First-principles data

HSE06 on r2SCAN geometries predicts that an O atom (bonded to 2 In and 2 Ga; 3.93 Å from the defect) at an O vacancy (charge +2; the missing O was bonded to 2 Ga and 1 Zn; nearest metals Ga at 2.3 Å, Zn at 2.7 Å, Ga at 3.2 Å, Ga at 3.4 Å and Zn at 3.5 Å) in amorphous In-Ga-Zn oxide (In:Ga:Zn = 1:3:2) (remark: such values missed their lab check; a learned potential made the glass) has a C_Q(¹⁷O) of 3.04 MHz.
HSE06 on r2SCAN geometries predicts that an O atom (bonded to 1 In, 1 Ga and 1 Zn; 2.62 Å from the defect) at interstitial H (charge +1; as a hydroxyl; nearest metals In at 2.6 Å, In at 2.7 Å, Ga at 3.0 Å, Ga at 3.0 Å and Zn at 3.4 Å) in InGaZnO4 (amorphous) (remark: such values missed their lab check; a learned potential made the glass) has a C_Q(¹⁷O) of 5.39 MHz.
HSE06 on r2SCAN geometries gives an O atom (bonded to 2 In and 2 Zn at 2.02 to 2.29 Å) in amorphous In-Ga-Zn oxide (In:Ga:Zn = 1:1:2) (defect-free, quenched sample 3) (remark: such values missed their lab check; a learned potential made the glass) a C_Q(¹⁷O) of 3.02 MHz.
r²SCAN gives an O atom (bonded to 4 In at 2.12 to 2.30 Å) in amorphous In-Ga-Zn oxide (In:Ga:Zn = 4:1:1) (defect-free, quenched sample 4) (remark: such values missed their lab check; a learned potential made the glass) a C_Q(¹⁷O) of -1.43 MHz and an asymmetry η_Q of the quadrupole coupling tensor of 0.33.
LAK on r2SCAN geometries predicts that an O atom (neighbours Zn at 1.96 Å (which has 4 O), In at 2.05 Å (5 O), Zn at 2.09 Å (5 O), Zn at 2.27 Å (4 O); 2.55 Å from the defect) at interstitial H (charge -1; as H on metal; nearest metals Zn at 1.6 Å, Zn at 1.7 Å, Ga at 2.3 Å, Zn at 2.8 Å and In at 3.1 Å) in amorphous indium gallium zinc oxide with an atomic ratio of In:Ga:Zn = 1:3:6 (remark: such values missed their lab check; a learned potential made the glass; usually not the lowest form at this charge) has a C_Q(¹⁷O) of -3.26 MHz and an asymmetry η_Q of the quadrupole coupling tensor of 0.54.
LAK on r2SCAN geometries gives an O atom (bonded to 2 In and 1 Ga; to 3 In and 1 Ga without the defect; 3.64 Å from the defect) at an O vacancy (charge 0; the missing O was bonded to 3 In; nearest metals In at 1.3 Å, In at 1.9 Å, In at 2.6 Å, In at 3.6 Å and Zn at 3.8 Å) in amorphous In-Ga-Zn oxide (In:Ga:Zn = 3:1:2) (remark: such values missed their lab check; a learned potential made the glass) a C_Q(¹⁷O) of 3.27 MHz.
LAK on r2SCAN geometries gives an O atom (bonded to 3 In and 1 Zn; 2.80 Å from the defect) at interstitial H (charge -1; as H on metal; nearest metals In at 1.7 Å, In at 1.9 Å, In at 2.7 Å, In at 2.8 Å and In at 3.4 Å) in amorphous oxide of In and Zn in the atomic ratio 1:1 (remark: such values missed their lab check; a learned potential made the glass; usually not the lowest form at this charge) a C_Q(¹⁷O) of 2.41 MHz.
HSE06 on r2SCAN geometries gives an O atom (bonded to 2 In and 1 Zn; to 3 In and 1 Zn without the defect; 2.72 Å from the defect) at an O vacancy (charge +2; the missing O was bonded to 3 In; nearest metals In at 2.4 Å, In at 2.6 Å, In at 2.9 Å, In at 2.9 Å and Zn at 3.2 Å) in amorphous indium gallium zinc oxide with an atomic ratio of In:Ga:Zn = 10:1:1 (remark: such values missed their lab check; a learned potential made the glass) a C_Q(¹⁷O) of 5.57 MHz.
r²SCAN gives an O atom (bonded to 3 In and 1 Ga; 3.51 Å from the defect) at an O vacancy holding one H (charge +1; as H on metal; the missing O was bonded to 1 In and 2 Ga; nearest metals Ga at 2.1 Å, Ga at 2.5 Å, In at 3.1 Å, Ga at 3.2 Å and Ga at 3.6 Å) in amorphous In-Ga oxide (In:Ga = 2:1) (remark: such values missed their lab check; a learned potential made the glass) a C_Q(¹⁷O) of 3.27 MHz and an asymmetry η_Q of the quadrupole coupling tensor of 0.60.
HSE06 on r2SCAN geometries predicts that an O atom (bonded to 4 In; 2.75 Å from the defect) at an O vacancy holding one H (charge +1; as H on metal; the missing O was bonded to 3 In and 1 Ga; nearest metals In at 2.0 Å, Ga at 2.0 Å, In at 2.7 Å, In at 3.3 Å and Ga at 3.6 Å) in amorphous indium gallium zinc oxide with an atomic ratio of In:Ga:Zn = 2:1:1 (remark: such values missed their lab check; a learned potential made the glass; the sign means little, as η is near 1) has a C_Q(¹⁷O) of 1.84 MHz.
r²SCAN predicts that an O atom (bonded to 2 In and 1 Ga at 1.84 to 2.20 Å) in amorphous indium gallium zinc oxide with an atomic ratio of In:Ga:Zn = 4:2:3 (defect-free, quenched sample 1) (remark: such values missed their lab check; a learned potential made the glass) has a C_Q(¹⁷O) of 5.43 MHz and an asymmetry η_Q of the quadrupole coupling tensor of 0.21.
r²SCAN gives an O atom (bonded to 3 In and 1 Ga; to 2 In and 1 Ga without the defect; 3.70 Å from the defect) at interstitial H (charge +1; as a hydroxyl; nearest metals Zn at 2.5 Å, In at 2.7 Å, In at 2.7 Å, In at 2.7 Å and Zn at 2.9 Å) in amorphous indium gallium zinc oxide with an atomic ratio of In:Ga:Zn = 2:1:3 (remark: such values missed their lab check; a learned potential made the glass; includes a lasting rearrangement of the glass) a C_Q(¹⁷O) of -2.35 MHz and an asymmetry η_Q of the quadrupole coupling tensor of 0.34.